Computed values

DFT-HSE06 run on Sc2SeS2 (Fddd) finished: computed band gap E_g = 1.5 eV